According to GGA-PBEsol, C interstitial at the Σ27 boundary joining (1 -4 1) and (-11 -4 5) planes of two bcc Mo grains, asymmetric, misorientation 35.4° (number 14 of 67 candidate sites, most stable first, ranked by a machine-learned force field, solute areal density 0.79 nm⁻²) (remark: not checked against measurements) has a solute energy relative to that at its most favourable site in bulk Mo (negative values indicate a segregation tendency) of -1.50 eV.